Computed values

gas-phase reaction Rh(C5H5)(C4H6) + HCl → Rh(CH2CHCHCH2)Cl + C5H6 by transition-state theory with Eckart tunneling on r2SCAN-D4//ωB97X-D3(BJ) (remark: the same calculation in ωB97M-V missed its lab check on rates; part of the path wasn't followed, so the barrier may be higher) → log10 rate constant (cm3 molecule-1 s-1, 100 °C, high-P limit) -25.1, log10 rate constant (cm3 molecule-1 s-1, 200 °C, high-P limit) -22.6, log10 rate constant (cm3 molecule-1 s-1, 300 °C, high-P limit) -20.9, log10 rate constant (cm3 molecule-1 s-1, 400 °C, high-P limit) -19.7
the gas-phase protolysis Si(OCH3)4 + HI → SiI(OCH3)3 + CH3OH by transition-state theory with Eckart tunneling on r2SCAN-D4//ωB97X-D3(BJ) (remark: the same calculation in ωB97M-V missed its lab check on rates) → log10 rate constant (cm3 molecule-1 s-1, 100 °C, high-P limit) -25.3, log10 rate constant (cm3 molecule-1 s-1, 200 °C, high-P limit) -22.9, log10 rate constant (cm3 molecule-1 s-1, 300 °C, high-P limit) -21.2, log10 rate constant (cm3 molecule-1 s-1, 400 °C, high-P limit) -20.0
gas-phase ligand exchange WH2Cp2 + Al(N(CH3)2)3 → WH(N(CH3)2)Cp2 + AlH(N(CH3)2)2 by transition-state theory with Eckart tunneling on PW6B95-D3(BJ)//ωB97X-D3(BJ) (remark: not checked against measurements) → log10 rate constant (cm3 molecule-1 s-1, 100 °C, high-P limit) -29.9, log10 rate constant (cm3 molecule-1 s-1, 200 °C, high-P limit) -27.1, log10 rate constant (cm3 molecule-1 s-1, 300 °C, high-P limit) -25.3, log10 rate constant (cm3 molecule-1 s-1, 400 °C, high-P limit) -23.9
exchange reaction WH3Cl2(g) + AlH3(g) → WH4Cl(g) + AlH2Cl(g) by transition-state theory with Eckart tunneling on PBE0-D3(BJ)//ωB97X-D3(BJ) (remark: not checked against measurements; in ωB97M-V at 300 °C it's limited by collisions, so only an upper bound; one step's saddle wasn't found in DFT; part of the path wasn't followed, so the barrier may be higher; overstated, as the saddle lies below the reactants; the pair may be trapped as a complex; strong spin-orbit coupling is left out) → log10 rate constant (cm3 molecule-1 s-1, 100 °C, high-P limit) -9.4, log10 rate constant (cm3 molecule-1 s-1, 200 °C, high-P limit) -9.3, log10 rate constant (cm3 molecule-1 s-1, 300 °C, high-P limit) -9.3, log10 rate constant (cm3 molecule-1 s-1, 400 °C, high-P limit) -9.3
abstraction reaction IrCl(CO)3 + SiCl3 → Ir(CO)3 + SiCl4 in the gas phase by transition-state theory with Eckart tunneling on PBE0-D3(BJ)//ωB97X-D3(BJ) (remark: not checked against measurements; overstated, as the saddle lies below the reactants; strong spin-orbit coupling is left out) → log10 rate constant (cm3 molecule-1 s-1, 100 °C, high-P limit) -9.7, log10 rate constant (cm3 molecule-1 s-1, 200 °C, high-P limit) -10.1, log10 rate constant (cm3 molecule-1 s-1, 300 °C, high-P limit) -11.0, log10 rate constant (cm3 molecule-1 s-1, 400 °C, high-P limit) -11.7
the gas-phase reaction Ru(acac)2(CO) + C6H5OH → RuH(OC6H5)(acac)2(CO), second reactant: a molecular model of a phenolic hydroxyl; surface modeled: an oxidised carbon mask, or a resist; acac: acetylacetonate by transition-state theory with Eckart tunneling on PW6B95-D3(BJ)//ωB97X-D3(BJ) (remark: not checked against measurements; in ωB97M-V at 300 °C it's limited by the product's own Gibbs energy, so only an upper bound; a species has a lower, rearranged form; needs a change of spin, so may be far slower; a path in another spin may be far faster; the path may end in a higher isomer of the product; a species is a high-lying triplet, not what would really form) → log10 of the high-pressure-limit rate constant (cm³ molecule⁻¹ s⁻¹) for the singlet pathway at 100 °C -40.7, log10 of the high-pressure-limit rate constant (cm³ molecule⁻¹ s⁻¹) for the singlet pathway at 200 °C -35.0, log10 of the high-pressure-limit rate constant (cm³ molecule⁻¹ s⁻¹) for the singlet pathway at 300 °C -31.3, log10 of the high-pressure-limit rate constant (cm³ molecule⁻¹ s⁻¹) for the singlet pathway at 400 °C -28.7
gas-phase oxidative addition Ru(cod)(CO)2 + CH4 -> RuH(CH3)(cod)(CO)2 (cod = 1,5-cyclooctadiene), cod: 1,5-cyclooctadiene by transition-state theory with Eckart tunneling on ωB97M-V//ωB97X-D3(BJ) (remark: this method missed its lab check on rates; may be far slower at low pressure) → log10 rate constant (cm3 molecule-1 s-1, 100 °C, high-P limit) -21.2, log10 rate constant (cm3 molecule-1 s-1, 200 °C, high-P limit) -19.6, log10 rate constant (cm3 molecule-1 s-1, 300 °C, high-P limit) -18.5, log10 rate constant (cm3 molecule-1 s-1, 400 °C, high-P limit) -17.7
formation of MoH(C6H6)(CH3O)(CO)2 from Mo(C6H6)(CO)2 and CH3OH by gas-phase oxidative addition by transition-state theory with Eckart tunneling on PW6B95-D3(BJ)//ωB97X-D3(BJ) (remark: the same calculation in ωB97M-V missed its lab check on rates; may be far slower at low pressure) → log10 rate constant (cm3 molecule-1 s-1, 100 °C, high-P limit) -18.7, log10 rate constant (cm3 molecule-1 s-1, 200 °C, high-P limit) -17.8, log10 rate constant (cm3 molecule-1 s-1, 300 °C, high-P limit) -17.2, log10 rate constant (cm3 molecule-1 s-1, 400 °C, high-P limit) -16.7
protonolysis reaction TaCl3I2(g) + HI(g) → TaCl2I3(g) + HCl(g) by transition-state theory with Eckart tunneling on PW6B95-D3(BJ)//ωB97X-D3(BJ) (remark: the same calculation in ωB97M-V missed its lab check on rates) → log10 rate constant (cm3 molecule-1 s-1, 100 °C, high-P limit) -17.2, log10 rate constant (cm3 molecule-1 s-1, 200 °C, high-P limit) -16.5, log10 rate constant (cm3 molecule-1 s-1, 300 °C, high-P limit) -16.0, log10 rate constant (cm3 molecule-1 s-1, 400 °C, high-P limit) -15.6
formation of WO(HCOO)(OH)Cl2 from WO2Cl2 and HCOOH via gas-phase addition by transition-state theory with Eckart tunneling on CCSD(T)//ωB97X-D3(BJ) (remark: not checked against measurements; part of the path wasn't followed, so the barrier may be higher; overstated, as the saddle lies below the reactants; may be far slower at low pressure; its basis overbinds saddles with such heavy atoms, so the barrier is probably too low) → log10 rate constant (cm3 molecule-1 s-1, 100 °C, high-P limit) -12.9, log10 rate constant (cm3 molecule-1 s-1, 200 °C, high-P limit) -13.5, log10 rate constant (cm3 molecule-1 s-1, 300 °C, high-P limit) -13.7, log10 rate constant (cm3 molecule-1 s-1, 400 °C, high-P limit) -13.9
gas-phase metathesis CpNi(C₃H₅) + BCl3 → CpNiCl + BCl2CH2CHCH2 by transition-state theory with Eckart tunneling on PW6B95-D3(BJ)//ωB97X-D3(BJ) (remark: not checked against measurements; spin-contaminated; needs a change of spin, so may be far slower) → log10 of the high-pressure-limit rate constant (cm³ molecule⁻¹ s⁻¹) for the singlet pathway at 100 °C -20.5, log10 of the high-pressure-limit rate constant (cm³ molecule⁻¹ s⁻¹) for the singlet pathway at 200 °C -19.3, log10 of the high-pressure-limit rate constant (cm³ molecule⁻¹ s⁻¹) for the singlet pathway at 300 °C -18.6, log10 of the high-pressure-limit rate constant (cm³ molecule⁻¹ s⁻¹) for the singlet pathway at 400 °C -18.0
the gas-phase oxidative addition RhCl(CO) + HBr → RhHBrCl(CO) by transition-state theory with Eckart tunneling on r2SCAN-D4//ωB97X-D3(BJ) (remark: the same calculation in ωB97M-V missed its lab check on rates; needs a change of spin, so may be far slower; may be far slower at low pressure; a path in another spin may be far faster) → triplet-channel log₁₀[k_∞(100 °C)/(cm³ molecule⁻¹ s⁻¹)] -9.6, triplet-channel log₁₀[k_∞(200 °C)/(cm³ molecule⁻¹ s⁻¹)] -9.6, triplet-channel log₁₀[k_∞(300 °C)/(cm³ molecule⁻¹ s⁻¹)] -9.7, triplet-channel log₁₀[k_∞(400 °C)/(cm³ molecule⁻¹ s⁻¹)] -9.9
gas-phase reaction Rh(C5H4CH3)(C6H8) + N2H4 → Rh(NH2NH)(C6H8) + C5H5CH3, MeCpH: 1-methylcyclopentadiene, chd: 1,3-cyclohexadiene by transition-state theory with Eckart tunneling on ωB97M-V//ωB97X-D3(BJ) (remark: this method missed its lab check on rates) → log10 rate constant (cm3 molecule-1 s-1, 100 °C, high-P limit) -36.5, log10 rate constant (cm3 molecule-1 s-1, 200 °C, high-P limit) -31.9, log10 rate constant (cm3 molecule-1 s-1, 300 °C, high-P limit) -28.9, log10 rate constant (cm3 molecule-1 s-1, 400 °C, high-P limit) -26.7
gas-phase protolysis Co(Me-amd)2 + N2H4 → Co(Me-amd)(NH2NH) + HMe-amd, HMe-amd: N,N'-dimethylacetamidine, Me-amd: N,N'-dimethylacetamidinate by transition-state theory with Eckart tunneling on r2SCAN-D4//ωB97X-D3(BJ) (remark: the same calculation in ωB97M-V missed its lab check on rates; in ωB97M-V at 300 °C it's limited by the products' separation, so only an upper bound; a ground state's spin is unsure; overstated, as the saddle lies below the reactants) → log10 rate constant (cm3 molecule-1 s-1, 100 °C, high-P limit) -16.8, log10 rate constant (cm3 molecule-1 s-1, 200 °C, high-P limit) -14.7, log10 rate constant (cm3 molecule-1 s-1, 300 °C, high-P limit) -13.3, log10 rate constant (cm3 molecule-1 s-1, 400 °C, high-P limit) -12.3
gas-phase protolysis Sc(MeCp)3 + HCOOH → Sc(HCOO)(MeCp)2 + MeCpH, MeCpH: 1-methylcyclopentadiene by transition-state theory with Eckart tunneling on ωB97M-V//ωB97X-D3(BJ) (remark: this method missed its lab check on rates; overstated, as the saddle lies below the reactants) → log10 rate constant (cm3 molecule-1 s-1, 100 °C, high-P limit) -9.7, log10 rate constant (cm3 molecule-1 s-1, 200 °C, high-P limit) -10.6, log10 rate constant (cm3 molecule-1 s-1, 300 °C, high-P limit) -11.3, log10 rate constant (cm3 molecule-1 s-1, 400 °C, high-P limit) -11.8
the gas-phase abstraction Cu(Me-amd) + Cl → Cu(CH3NC(CH2)NCH3) + HCl, Me-amd: N,N'-dimethylacetamidinate by transition-state theory with Eckart tunneling on PBE0-D3(BJ)//ωB97X-D3(BJ) (remark: not checked against measurements; the pair may be trapped as a complex) → log10 rate constant (cm3 molecule-1 s-1, 100 °C, high-P limit) -9.4, log10 rate constant (cm3 molecule-1 s-1, 200 °C, high-P limit) -9.3, log10 rate constant (cm3 molecule-1 s-1, 300 °C, high-P limit) -9.3, log10 rate constant (cm3 molecule-1 s-1, 400 °C, high-P limit) -9.4
gas-phase reaction MoCp2 + cyclo[NHSiH2NHSiH2] → MoH(cyclo[NSiH2NHSiH2])Cp2, second reactant: a molecular model of a silazane ring of two Si; surface modeled: silicon nitride by transition-state theory with Eckart tunneling on ωB97M-V//ωB97X-D3(BJ) (remark: not checked against measurements; a structure keeps a stray imaginary mode; needs a change of spin, so may be far slower; another path, which needs no crossing of spins, may set the rate) → log10 of the high-pressure-limit rate constant (cm³ molecule⁻¹ s⁻¹) for the singlet pathway at 100 °C -22.0, log10 of the high-pressure-limit rate constant (cm³ molecule⁻¹ s⁻¹) for the singlet pathway at 200 °C -20.7, log10 of the high-pressure-limit rate constant (cm³ molecule⁻¹ s⁻¹) for the singlet pathway at 300 °C -19.8, log10 of the high-pressure-limit rate constant (cm³ molecule⁻¹ s⁻¹) for the singlet pathway at 400 °C -19.1
protonolysis reaction Sn(CH3O)Cl3(g) + CH3OH(g) → Sn(CH3O)2Cl2(g) + HCl(g) by transition-state theory with Eckart tunneling on CCSD(T)//ωB97X-D3(BJ) (remark: the same calculation in ωB97M-V missed its lab check on rates; its basis overbinds saddles with such heavy atoms, so the barrier is probably too low) → log10 rate constant (cm3 molecule-1 s-1, 100 °C, high-P limit) -20.7, log10 rate constant (cm3 molecule-1 s-1, 200 °C, high-P limit) -19.4, log10 rate constant (cm3 molecule-1 s-1, 300 °C, high-P limit) -18.6, log10 rate constant (cm3 molecule-1 s-1, 400 °C, high-P limit) -18.0
formation of PtH(CH3)2Br(CO) from Pt(CH3)2(CO) and HBr by gas-phase oxidative addition by transition-state theory with Eckart tunneling on ωB97M-V//ωB97X-D3(BJ) (remark: this method missed its lab check on rates; part of the path wasn't followed, so the barrier may be higher; overstated, as the saddle lies below the reactants; may be far slower at low pressure) → log10 rate constant (cm3 molecule-1 s-1, 100 °C, high-P limit) -10.0, log10 rate constant (cm3 molecule-1 s-1, 200 °C, high-P limit) -10.5, log10 rate constant (cm3 molecule-1 s-1, 300 °C, high-P limit) -10.9, log10 rate constant (cm3 molecule-1 s-1, 400 °C, high-P limit) -11.2
silylation channel of the gas-phase W(CH3)6 + SiH4 reaction leading to W(SiH3)(CH3)5 + CH4 by transition-state theory with Eckart tunneling on PBE0-D3(BJ)//ωB97X-D3(BJ) (remark: not checked against measurements) → log10 rate constant (cm3 molecule-1 s-1, 100 °C, high-P limit) -21.1, log10 rate constant (cm3 molecule-1 s-1, 200 °C, high-P limit) -19.7, log10 rate constant (cm3 molecule-1 s-1, 300 °C, high-P limit) -18.8, log10 rate constant (cm3 molecule-1 s-1, 400 °C, high-P limit) -18.0
CH4 oxidative addition at Ir(Me-amd)(CO)2 forming IrH(Me-amd)(CH3)(CO)2 in the gas phase, Me-amd: N,N'-dimethylacetamidinate by transition-state theory with Eckart tunneling on PBE0-D3(BJ)//ωB97X-D3(BJ) (remark: the same calculation in ωB97M-V missed its lab check on rates; may be far slower at low pressure) → log10 rate constant (cm3 molecule-1 s-1, 100 °C, high-P limit) -33.2, log10 rate constant (cm3 molecule-1 s-1, 200 °C, high-P limit) -28.9, log10 rate constant (cm3 molecule-1 s-1, 300 °C, high-P limit) -26.0, log10 rate constant (cm3 molecule-1 s-1, 400 °C, high-P limit) -23.9
the gas-phase protolysis SiH2INH2 + NH3 → SiH2(NH2)2 + HI by transition-state theory with Eckart tunneling on PBE0-D3(BJ)//ωB97X-D3(BJ) (remark: the same calculation in ωB97M-V missed its lab check on rates; a lower saddle may exist) → log10 rate constant (cm3 molecule-1 s-1, 100 °C, high-P limit) -18.6, log10 rate constant (cm3 molecule-1 s-1, 200 °C, high-P limit) -17.6, log10 rate constant (cm3 molecule-1 s-1, 300 °C, high-P limit) -16.9, log10 rate constant (cm3 molecule-1 s-1, 400 °C, high-P limit) -16.4
the gas-phase reaction Ru(EtCp)(dmpd) + Si(NH2)4 → Ru(dmpd)(NH2) + Si(NH2)3(cyclo[C(CH2CH3)CHCHCHCH]), second reactant: a molecular model of an amino group; surface modeled: silicon nitride; dmpd: 2,4-dimethylpentadienyl by transition-state theory with Eckart tunneling on PW6B95-D3(BJ)//ωB97X-D3(BJ) (remark: not checked against measurements; another of the model's groups binds in the highest saddle, which may lie too low; a lower saddle may exist) → log10 rate constant (cm3 molecule-1 s-1, 100 °C, high-P limit) -50.0, log10 rate constant (cm3 molecule-1 s-1, 200 °C, high-P limit) -42.4, log10 rate constant (cm3 molecule-1 s-1, 300 °C, high-P limit) -37.9, log10 rate constant (cm3 molecule-1 s-1, 400 °C, high-P limit) -34.7
protonolysis reaction TiCl4(g) + CH3CH2OH(g) → Ti(CH3CH2O)Cl3(g) + HCl(g) by transition-state theory with Eckart tunneling on PBE0-D3(BJ)//ωB97X-D3(BJ) (remark: the same calculation in ωB97M-V missed its lab check on rates) → log10 rate constant (cm3 molecule-1 s-1, 100 °C, high-P limit) -15.7, log10 rate constant (cm3 molecule-1 s-1, 200 °C, high-P limit) -15.4, log10 rate constant (cm3 molecule-1 s-1, 300 °C, high-P limit) -15.2, log10 rate constant (cm3 molecule-1 s-1, 400 °C, high-P limit) -15.0
the gas-phase ligand exchange Al(CH3CH(CH3)O)(CH3)2 + SiCl(CH3)3 → Al(CH3CH(CH3)O)(CH3)Cl + Si(CH3)4 by transition-state theory with Eckart tunneling on PW6B95-D3(BJ)//ωB97X-D3(BJ) (remark: not checked against measurements) → log10 rate constant (cm3 molecule-1 s-1, 100 °C, high-P limit) -27.4, log10 rate constant (cm3 molecule-1 s-1, 200 °C, high-P limit) -25.1, log10 rate constant (cm3 molecule-1 s-1, 300 °C, high-P limit) -23.6, log10 rate constant (cm3 molecule-1 s-1, 400 °C, high-P limit) -22.5